DFT results

Calculations on the (0001) surface of FeCo2 (P-3m1) (12.1 Å film) with PBE+D2 yield a computed band gap of 0.0 eV.

With DFT (PBE), we obtain for the (001) surface of MnVO4 (P21/c) (4.9 Å film) a mean distance to the nearest neighbour of 1.772 Å, a distance between the film's outermost nuclei of 4.252 Å and a shortest distance between two atoms of 1.731 Å.

With DFT (PBEsol), we obtain for ZrPtGe2 (zirconium platinum germanide) (Pmn21) a density of states within about 0.2 eV of the Fermi level of 0.381 states/eV per atom.

Calculations on an O_i⁰ center in TaMoN2 (tantalum molybdenum nitride) (Pmm2) (supercell size: 32 atoms, reference: pure elements) with DFT (PBE) yield a formation energy of 3.9 eV.